formula  space group  case  functional  remark  result
tungsten mononitride  Pm-3m, #221  point defect In_{W}  RPBE on r2SCAN geometries  not checked against measurements  heat of solution of indium (references: bulk In and bulk W) 3.96 eV
Al3V  I4/mmm  interstitial O next to a vacancy of Al, vacancy on the 2b Al site, D022 structure  r2SCAN  it's magnetic in only some functionals  relaxation volume in a 256-site supercell 6.5 Å^3; minimum interatomic distance between the defect atom and Al 1.80 Å; offset of the O atom from the centre of the vacant lattice site 2.05 Å; O defect site moment along the supercell's total magnetic moment 0.12 μ_B
m-zirconia  -  point defect Fe_{Zr}, charge state -1, 5 unpaired electrons, free-carrier scattering neglected, defect concentration 1 × 10²⁰ cm⁻³, directionally averaged  r2SCAN + T-matrix and Boltzmann transport  this method missed its lab check on dopants that give free carriers; the defect's scattering is probably a little low; leaves out scattering by the defect's spin or reorientation; the host's anharmonic force constants fit less well than usual  kL (T = 200 K) 13.4 W/(m K); kL (T = 400 K) 7.13 W/(m K); kL (T = 600 K) 5.09 W/(m K)
hexagonal gallium nitride  -  As_{N}–Fe_{Ga} complex, charge +2, spin 5/2, about Cs symmetry, nucleus: Ga with 3 N at 1.89 to 1.90 Å and 1 As at 2.42 Å, 4.0 Å from the atom with the most spin, mean of 2 alike  r2SCAN on HSE06 geometries  a state with opposed spins is lower; not HSE06's ground state; not a gapped ground state in this method; the isotropic part lacks core polarization; in a test radical the isotropic part was over 25% off the all-electron value  isotropic hyperfine parameter a(⁶⁹Ga) -12.7 MHz; b(⁶⁹Ga) (axial hf term, A∥ = a + 2b) 3.03 MHz
4H-SiC  P63mc  Ni on Si's site, 4H polytype, hexagonal (h) Si site, charge -2, 2 unpaired electrons  PBEsol (partly with r2SCAN force constants) + T-matrix  not checked against measurements; the defect's scattering is probably a little low; a charged defect's resonance can depend on the cell's size; leaves out scattering by the defect's spin or reorientation; from a small supercell, whose images affect the defect strongly; the force constants are rough; sensitive to a small gap between the defect's levels  lowest frequency of resonant phonon scattering, identified from phase shifts, sharp or broad 2.0 THz
amorphous Si3N4 (NH2: 4.3 nm⁻², NH: 4.3 nm⁻²)  -  C atom (in C11H20O2; bonded to O and 2 C, and to N of the surface) of reacted 2,2,6,6-tetramethyl-3,5-heptanedione (enol) (inserted into a surface Si-N bond), 0.43 nm⁻² coverage  r2SCAN+rVV10  one small patch, and a learned potential made the glass; the surface is metastable, as it has a lower form; other products may be lower  C-O bond distance 1.45 Å; minimum C–C bond length 1.51 Å; maximum bond distance r_max(C–C) 1.57 Å; C–N(surf) bond length 1.44 Å; height h above the top non-H atom of the adsorbate-free slab 0.4 Å
amorphous multicomponent oxide with In, Ga and Zn cations in a mole ratio of 10:1:1  -  O atom (bonded to 4 In at 2.12 to 2.26 Å), pristine structure from quench run 7  r2SCAN with semicore states  such values missed their lab check; a learned potential made the glass  electric quadrupole coupling constant C_Q of the O-17 nucleus 1.80 MHz
amorphous InGaZn4O7 capped with amorphous HfO2  -  O vacancy (charge 0; 5.5 Å into the amorphous InGaZn4O7 from the interface; nearest its centre are Zn at 1.8 Å, Zn at 1.8 Å and In at 1.9 Å) in a stack  PBEsol on HSE06 geometries  atoms' shifts narrowly missed their lab check; one small model of the interface  defect-induced Zn 2p BE shift without final-state effects (mean of 2 atoms 1.8 Å from the defect center) 0.71 eV; In 3d ΔBE due to the defect (initial state, single atom, r = 1.9 Å from the defect centre) 0.34 eV; Zn 2p ΔBE due to the defect (initial state, single atom, r = 2.8 Å from the defect centre) 0.20 eV; O 1s ΔBE due to the defect (initial state, single atom, r = 2.9 Å from the defect centre) 0.12 eV; defect-induced O 1s BE shift without final-state effects (mean of 2 atoms 3.0 Å from the defect center) 0.06 eV; O 1s ΔBE due to the defect (initial state, single atom, r = 3.2 Å from the defect centre) 0.03 eV
a-InGaO (In:Ga = 1:1)  -  In atom (with a share of the trapped electrons; neighbours O at 2.14, 2.18, 2.20 and 2.51 Å; nearest metal Ga at 2.67 Å; 1.65 Å from the defect) at an O vacancy (charge 0; the missing O was bonded to 1 In and 2 Ga; nearest metals Ga at 1.5 Å, In at 1.6 Å, Ga at 2.6 Å, Ga at 3.3 Å and In at 3.4 Å)  r2SCAN  such values missed their lab check, which had only other elements; a learned potential made the glass  QCC C_Q for In-115 -278 MHz; electric field gradient asymmetry parameter 0.87
gaseous CoS  -  name: cobalt monosulfide  G0W0@ωB97X-D3(BJ)//ωB97X-D3(BJ)  not checked against measurements  binding energy of occupied level 7 counted down from the HOMO, degenerate levels counted once 10.7 eV; binding energy of occupied level 8 counted down from the HOMO, degenerate levels counted once 11.5 eV; binding energy of occupied level 9 counted down from the HOMO, degenerate levels counted once 12.0 eV; binding energy of occupied level 10 counted down from the HOMO, degenerate levels counted once 12.1 eV; binding energy of occupied level 11 counted down from the HOMO, degenerate levels counted once 12.4 eV; binding energy of occupied level 12 counted down from the HOMO, degenerate levels counted once 19.4 eV
gaseous AlCl(NiPr2)  -  name: chloro(diisopropylamido)aluminium  G0W0@ωB97X-D3(BJ)//ωB97X-D3(BJ)  not checked against measurements  binding energy of occupied level 13 counted down from the HOMO, degenerate levels counted once 14.8 eV; binding energy of occupied level 14 counted down from the HOMO, degenerate levels counted once 15.0 eV; binding energy of occupied level 15 counted down from the HOMO, degenerate levels counted once 15.7 eV; binding energy of occupied level 16 counted down from the HOMO, degenerate levels counted once 16.6 eV; binding energy of occupied level 17 counted down from the HOMO, degenerate levels counted once 18.3 eV; binding energy of occupied level 18 counted down from the HOMO, degenerate levels counted once 19.9 eV
Si(NH2)3-N(SiH3)2 + H2O reaction in aqueous solution (H2PO4⁻-assisted Si–N cleavage, silicon nitride cluster model)  -  microsolvated by 3 extra waters, 1 mol/L etchant, associative route  r2SCAN-D4/SMD//B3LYP-D4  this method missed its lab check; another of the molecules may react from a side branch more easily; a lower path may exist; ωB97M-V's Si-N barriers are far below those from measured etch rates  free energy of activation ΔG_act (25 °C, max. rise from reactants or any prior minimum) 44.7 kJ/mol; log₁₀(k_TST/s⁻¹) per bond (25 °C, [etchant] = 1 M) 5.0
Cl diffusion along the Σ3 (110) twist grain boundary in bcc Mo  -  -  RPBE  the same calculation in r2SCAN missed its lab check  Em of the Cl–vacancy complex on Mo sites, ∥ [1-12] 1.72 eV; Em of the Cl–vacancy complex on Mo sites, ∥ [1-1-1] 1.44 eV; diffusion barrier of the Cl interstitial or interstitialcy along [1-12] 1.16 eV; diffusion barrier of the Cl interstitial or interstitialcy along [1-1-1] 1.17 eV
copper dialuminide  I4/mcm, #140  freestanding 0.8-nm-thick (100)-oriented thin film, 8-layer slab, Al-terminated on both sides, outermost Al–Al interlayer spacing 1.09 Å before relaxation, ordered N adlayer on the top surface at 3.5 atoms/nm²  PBEsol on rescaled r2SCAN geometries  this method missed its lab check on elements' work functions; partly reconstructed from the ideal cut  WF (avg. of top and bottom faces) 4.34 eV
Sn on W's site beside an adatom of H in free-standing monolayer 2H-WS2  -  -  rev-vdW-DF2  the same atoms are lower as another defect; not checked against measurements  formation energy when neutral (from α-Sn, H2 gas and bcc W) 5.57 eV
reaction of the SiO2 model cluster Si(OSiH3)2(OH)-OH with HF2⁻ and NH4⁺ in water that breaks the Si–O bond  -  reactants plus 3 explicit H2O, preformed etchant complex conc. 1 M, associative mechanism, alt. to lowest path found  LC-ωPBE-D3(BJ)/SMD//B3LYP-D4  this method missed its lab check  free energy of activation ΔG_act (25 °C, max. rise from reactants or any prior minimum) 67.2 kJ/mol
WSi2(001)/Pca2_1-ZrO2(001)/WSi2(001) junction in short circuit with Si termination of both electrodes  -  8 cation planes thick, tetragonal WSi2 strained to fit the film, abrupt single-domain model, polarization counted from cubic fluorite, polarized from bottom to top, with one O moved from the film's outermost layer into the electrode at the bottom interface, one per 53 Å², neutral cell, planes counted from the interface that the polarization points away from  r2SCAN+rVV10  not checked against measurements  polar cation–anion off-centring along the film normal in cation layer 2 0.33 Å; polar cation–anion off-centring along the film normal in cation layer 3 0.34 Å; polar cation–anion off-centring along the film normal in cation layer 4 0.34 Å; polar cation–anion off-centring along the film normal in cation layer 5 0.35 Å; polar cation–anion off-centring along the film normal in cation layer 6 0.36 Å; polar cation–anion off-centring along the film normal in cation layer 7 0.37 Å
Ti5Si3  P63/mcm  Cl migration by the interstitial mechanism  RPBE on rescaled r2SCAN geometries  not checked against measurements  migration barrier for 3D diffusion without ZPE correction 6.06 eV; activation energy for three-dimensional migration including r2SCAN zero-point energy 6.04 eV
beta-gallium oxide  -  F_{O}–Zn_{Ga} complex, charge +1, spin 1/2, on the Ga site with 4 O at a mean 1.84 Å and the O site with 3 Ga at a mean 1.91 Å, about C1 symmetry, nucleus: Ga with 4 O at 1.82 to 1.90 Å, 1.9 Å from the atom with the most spin  PBEsol on HSE06 geometries  the isotropic part lacks core polarization  isotropic hyperfine parameter a(⁶⁹Ga) -49.3 MHz; b(⁶⁹Ga) (axial hf term, A∥ = a + 2b) -1.24 MHz
bare W(110)  -  C atom (bonded to 2 H and C, and to 3 W of the surface) of intact adsorbed C2H4, coverage 0.88 per nm²  r2SCAN ΔSCF on r2SCAN+rVV10 geometries  not checked against measurements  EB(C 1s) + Φ(adsorbate-free surface) − EB(C 1s, C bonded to 2 H and C in C2H4 gas) -1.37 eV; carbon 1s binding energy shift excluding final-state relaxation (measured from C with 2 H and one C as bonded neighbours in C2H4 vapour, aligned to the vacuum level by adding the adsorbate-free work function) 2.27 eV; screening contribution to the C 1s binding energy shift with respect to C bound to 2 H and C in gaseous C2H4 (adsorbate-free surface work function added) -3.64 eV
Zn4SeS3  P-43m  Ni on Zn's site, an ordered alloy  HSE06  this method missed its lab check on levels  no-phonon line energy for hole trapping by the defect in charge state -1 2.13 eV; reorganisation energy λ for hole capture by a centre of charge -1 0.26 eV; mean phonon energy of the q → q + 1 hole-capture transition with q = -1 27 meV; lower bound on the electron–phonon coupling strength (Huang–Rhys S) for hole capture at defect charge -1 9.6; crossing-point barrier for nonradiative multiphonon hole capture by the center in charge state -1 3.32 eV; PL band maximum ħω_max for radiative capture of a VBM hole in charge state -1 1.87 eV
Cl-covered In0.5Ga0.5As(110) at a coverage of 4.1 Cl atoms/nm², starting from the clean surface  -  1.46 nm² surface cell  HSE06//r2SCAN+rVV10  a rebuilt layer, which a real surface needn't reach; r2SCAN+rVV10 missed its lab check on level shifts; the alloy is an ordered stand-in  ΔE_vac vs. the unmodified surface (referenced to the potential deep in the slab) 1.31 eV
Rh(CH2CHCH2)3 + HBr → Rh(CH2CHCH2)2Br + CH3CHCH2 protolysis transition state in the gas phase  -  singlet pathway  ωB97X-D3(BJ)  -  incipient H–C bond distance 1.47 Å; Mayer bond order of the forming H-C bond 0.33
diamond (Fd-3m) with In on 3.12% of the C sites (5.5×10²¹ cm⁻³)  -  periodic array of neutral dopants, at the undoped r2SCAN lattice, no spin-orbit coupling  LAK on r2SCAN geometries  not checked against measurements; its carriers are neither clearly free nor bound; the valence band edge is ill-defined  theoretical average energy of the In p in-gap band measured from the valence-band maximum 0.56 eV; theoretical lowest energy of the In-derived p level in the gap, relative to the valence band maximum 0.17 eV; theoretical top of the in-gap In p band, measured from the valence band maximum 0.96 eV; occupation of the in-gap In p state 100 %; In-atom weight of the In p gap level 28 %